| crystal | space group | functional | result |
|---|---|---|---|
| NbHf₅ | P6̄2m, #189 | DFT (r2SCAN) | free-carrier plasma frequency 3.23 eV; rms electron group velocity at EF 2.80 ×10⁵ m/s; figure of merit ρ0λ 14.4 ×10⁻¹⁶ Ω m²; lowest plasma frequency ωp 2.96 eV; maximum plasma frequency 3.72 eV; figure of merit ρλ along the optimal transport axis 10.3 ×10⁻¹⁶ Ω m² |
| Zn₂LaGe₂ | I4/mmm, #139 | DFT (r2SCAN) | free-carrier plasma frequency 6.47 eV; rms electron group velocity at EF 10.7 ×10⁵ m/s; figure of merit ρ0λ 13.3 ×10⁻¹⁶ Ω m²; lowest plasma frequency ωp 2.80 eV; maximum plasma frequency 7.67 eV; figure of merit ρλ along the optimal transport axis 9.71 ×10⁻¹⁶ Ω m² |
| CuCaGe₃ | C2/m, #12 | DFT (r2SCAN) | free-carrier plasma frequency 4.41 eV; rms electron group velocity at EF 7.38 ×10⁵ m/s; figure of merit ρ0λ 19.8 ×10⁻¹⁶ Ω m²; lowest plasma frequency ωp 2.46 eV; maximum plasma frequency 5.33 eV; figure of merit ρλ along the optimal transport axis 14.2 ×10⁻¹⁶ Ω m² |
| AgRhY | P6₃/mmc, #194 | DFT (r2SCAN) | free-carrier plasma frequency 4.63 eV; rms electron group velocity at EF 5.69 ×10⁵ m/s; figure of merit ρ0λ 13.6 ×10⁻¹⁶ Ω m²; lowest plasma frequency ωp 4.09 eV; maximum plasma frequency 4.87 eV; figure of merit ρλ along the optimal transport axis 12.4 ×10⁻¹⁶ Ω m² |
| Al₄AuPd₃La₂ | P4̄m2, #115 | DFT (r2SCAN) | free-carrier plasma frequency 4.34 eV; rms electron group velocity at EF 4.50 ×10⁵ m/s; figure of merit ρ0λ 12.3 ×10⁻¹⁶ Ω m²; lowest plasma frequency ωp 3.11 eV; maximum plasma frequency 4.84 eV; figure of merit ρλ along the optimal transport axis 9.70 ×10⁻¹⁶ Ω m² |
| Ir₆RuV | P4/mmm, #123 | DFT (r2SCAN) | free-carrier plasma frequency 6.27 eV; rms electron group velocity at EF 5.15 ×10⁵ m/s; figure of merit ρ0λ 6.95 ×10⁻¹⁶ Ω m²; lowest plasma frequency ωp 6.12 eV; maximum plasma frequency 6.35 eV; figure of merit ρλ along the optimal transport axis 6.85 ×10⁻¹⁶ Ω m² |
| Sc3Zn4Ga4 | Immm | DFT (r2SCAN) | free-carrier plasma frequency 4.47 eV; rms electron group velocity at EF 5.37 ×10⁵ m/s; figure of merit ρ0λ 14.8 ×10⁻¹⁶ Ω m²; lowest plasma frequency ωp 3.77 eV; maximum plasma frequency 5.46 eV; figure of merit ρλ along the optimal transport axis 10.0 ×10⁻¹⁶ Ω m² |
| SrLaMn2O6 | Imm2 | r²SCAN+U | free-carrier plasma frequency 3.28 eV; rms electron group velocity at EF 6.54 ×10⁵ m/s; figure of merit ρ0λ 31.0 ×10⁻¹⁶ Ω m²; lowest plasma frequency ωp 2.98 eV; maximum plasma frequency 3.43 eV; figure of merit ρλ along the optimal transport axis 29.8 ×10⁻¹⁶ Ω m² |
| Al₂RhLa₈ | Immm, #71 | DFT (r2SCAN) | free-carrier plasma frequency 2.47 eV; rms electron group velocity at EF 2.63 ×10⁵ m/s; figure of merit ρ0λ 23.4 ×10⁻¹⁶ Ω m²; lowest plasma frequency ωp 2.39 eV; maximum plasma frequency 2.59 eV; figure of merit ρλ along the optimal transport axis 21.4 ×10⁻¹⁶ Ω m² |
| In₂Zn₄Zr₃ | C2/m, #12 | DFT (r2SCAN) | free-carrier plasma frequency 3.35 eV; rms electron group velocity at EF 4.37 ×10⁵ m/s; figure of merit ρ0λ 20.3 ×10⁻¹⁶ Ω m²; lowest plasma frequency ωp 2.51 eV; maximum plasma frequency 4.46 eV; figure of merit ρλ along the optimal transport axis 13.4 ×10⁻¹⁶ Ω m² |
| Ru₅Nb₄Zr | P4/mmm, #123 | DFT (r2SCAN) | free-carrier plasma frequency 4.71 eV; rms electron group velocity at EF 3.60 ×10⁵ m/s; figure of merit ρ0λ 8.98 ×10⁻¹⁶ Ω m²; lowest plasma frequency ωp 3.88 eV; maximum plasma frequency 5.08 eV; figure of merit ρλ along the optimal transport axis 7.57 ×10⁻¹⁶ Ω m² |
| GaZnV₆ | Amm2, #38 | DFT (r2SCAN) | free-carrier plasma frequency 2.57 eV; rms electron group velocity at EF 2.10 ×10⁵ m/s; figure of merit ρ0λ 16.7 ×10⁻¹⁶ Ω m²; lowest plasma frequency ωp 2.33 eV; maximum plasma frequency 2.75 eV; figure of merit ρλ along the optimal transport axis 14.8 ×10⁻¹⁶ Ω m² |
| CaY3Pt4 | I4/mmm | DFT (r2SCAN) | free-carrier plasma frequency 6.25 eV; rms electron group velocity at EF 8.28 ×10⁵ m/s; figure of merit ρ0λ 10.8 ×10⁻¹⁶ Ω m²; lowest plasma frequency ωp 6.18 eV; maximum plasma frequency 6.29 eV; figure of merit ρλ along the optimal transport axis 10.6 ×10⁻¹⁶ Ω m² |
| Ba2MgGa4Ge3 | P-4m2 | DFT (r2SCAN) | free-carrier plasma frequency 4.20 eV; rms electron group velocity at EF 6.91 ×10⁵ m/s; figure of merit ρ0λ 20.9 ×10⁻¹⁶ Ω m²; lowest plasma frequency ωp 1.38 eV; maximum plasma frequency 5.05 eV; figure of merit ρλ along the optimal transport axis 14.7 ×10⁻¹⁶ Ω m² |
| Cu₃AgS₃ | R3̄, #148 | DFT (r2SCAN) | free-carrier plasma frequency 2.71 eV; rms electron group velocity at EF 2.55 ×10⁵ m/s; figure of merit ρ0λ 19.3 ×10⁻¹⁶ Ω m²; lowest plasma frequency ωp 2.11 eV; maximum plasma frequency 2.96 eV; figure of merit ρλ along the optimal transport axis 17.0 ×10⁻¹⁶ Ω m² |
| HgKAs | P6₃/mmc, #194 | r²SCAN+rVV10 | free-carrier plasma frequency 0.72 eV; rms electron group velocity at EF 3.99 ×10⁵ m/s; figure of merit ρ0λ 445 ×10⁻¹⁶ Ω m²; lowest plasma frequency ωp 0.14 eV; maximum plasma frequency 0.88 eV; figure of merit ρλ along the optimal transport axis 306 ×10⁻¹⁶ Ω m² |
| HfRhPdIn | F-43m | DFT (r2SCAN) | free-carrier plasma frequency 4.99 eV; rms electron group velocity at EF 5.36 ×10⁵ m/s; figure of merit ρ0λ 10.9 ×10⁻¹⁶ Ω m² |
| CsCl-type rhodium aluminide | - | DFT (r2SCAN) | free-carrier plasma frequency 5.06 eV; rms electron group velocity at EF 7.73 ×10⁵ m/s; figure of merit ρ0λ 17.3 ×10⁻¹⁶ Ω m² |
| Zn₃Sc₂Ge₃ | Pmmm, #47 | DFT (r2SCAN) | free-carrier plasma frequency 5.54 eV; rms electron group velocity at EF 7.36 ×10⁵ m/s; figure of merit ρ0λ 13.0 ×10⁻¹⁶ Ω m²; lowest plasma frequency ωp 5.40 eV; maximum plasma frequency 5.71 eV; figure of merit ρλ along the optimal transport axis 12.4 ×10⁻¹⁶ Ω m² |
| MoRu6Al5 | Cmmm | DFT (r2SCAN) | free-carrier plasma frequency 4.30 eV; rms electron group velocity at EF 4.10 ×10⁵ m/s; figure of merit ρ0λ 13.0 ×10⁻¹⁶ Ω m²; lowest plasma frequency ωp 3.98 eV; maximum plasma frequency 4.49 eV; figure of merit ρλ along the optimal transport axis 12.2 ×10⁻¹⁶ Ω m² |
| Ir₃NiSr₂Si₄ | P4̄m2, #115 | DFT (r2SCAN) | free-carrier plasma frequency 4.11 eV; rms electron group velocity at EF 4.51 ×10⁵ m/s; figure of merit ρ0λ 14.3 ×10⁻¹⁶ Ω m²; lowest plasma frequency ωp 2.17 eV; maximum plasma frequency 4.79 eV; figure of merit ρλ along the optimal transport axis 10.6 ×10⁻¹⁶ Ω m² |
| Zn₆Au₃Ir | P2₁/m, #11 | DFT (r2SCAN) | free-carrier plasma frequency 5.28 eV; rms electron group velocity at EF 8.01 ×10⁵ m/s; figure of merit ρ0λ 15.0 ×10⁻¹⁶ Ω m²; lowest plasma frequency ωp 4.22 eV; maximum plasma frequency 5.78 eV; figure of merit ρλ along the optimal transport axis 13.1 ×10⁻¹⁶ Ω m² |
| SnFe₃Ge | R3̄m, #166 | DFT (r2SCAN) | free-carrier plasma frequency 3.46 eV; rms electron group velocity at EF 3.35 ×10⁵ m/s; figure of merit ρ0λ 16.1 ×10⁻¹⁶ Ω m²; lowest plasma frequency ωp 3.17 eV; maximum plasma frequency 3.59 eV; figure of merit ρλ along the optimal transport axis 15.1 ×10⁻¹⁶ Ω m² |
| YSrLi₂F₈ | I4̄, #82 | DFT (r2SCAN) | free-carrier plasma frequency 0.60 eV; rms electron group velocity at EF 0.42 ×10⁵ m/s; figure of merit ρ0λ 61.0 ×10⁻¹⁶ Ω m²; lowest plasma frequency ωp 0.34 eV; maximum plasma frequency 0.70 eV; figure of merit ρλ along the optimal transport axis 45.9 ×10⁻¹⁶ Ω m² |